DFT results

an O vacancy near the interface of orthorhombic Hf0.5Zr0.5O2(100) on amorphous Al2O3, 0.1 Å into the orthorhombic Hf0.5Zr0.5O2 from interface 2, total charge +1, reaction: H in the O vacancy → the vacancy + H on a nearby anion by DFT (r2SCAN) (remark: one path at one site in one model; the reactants have a lower arrangement; not checked against measurements) → forward barrier 3.08 eV
near-interface Ga dangling bond with three As back-bonds at HfO2/GaAs(110), 1.0 Å into the GaAs from interface 2, the lower (110) face of GaAs against HfO2, total charge 0, reaction: Ga• + H2O → Ga-OH + H by hybrid DFT (HSE06) (remark: one path at one site in one model; the dangling bond's spin starts on another atom; the released atom ends up bonded, not free; the reactants have a lower arrangement; not checked against measurements) → forward barrier 0.51 eV, reaction energy (final less initial state) -0.41 eV